Simulation summary

triclinic TlAlSi₂Te₆ (P1, triclinic) was studied in HSE06 with spin-orbit coupling, where its ΔE_g (smallest vertical gap minus band gap, HSE06 with SOC) equals 0.35 eV and its HSE06 energy gap without minus with spin-orbit interaction equals 0.20 eV.

trigonal Na₂TeI₆ (P3̄1m, trigonal) was studied in HSE06 with spin-orbit coupling, where its ΔE_g (smallest vertical gap minus band gap, HSE06 with SOC) equals 0.00 eV and its HSE06 energy gap without minus with spin-orbit interaction equals 0.54 eV.